First-principles data

Crystal, Space group, System, Theory, Remark, Hole effective mass (harmonic mean over directions) [m_e]
monoclinic Ca2WMoO8, C2, +1% equibiaxial strain in (010), GLLB-SC, -, 4.340
GeSi2N4, Pm, -3% biaxial strain in the (100) plane, DFT-PBEsol, doubtful, 8.435